* MnGeF6 (P-1, triclinic): HSE06 mean atomic volume 13.9 Å³ per atom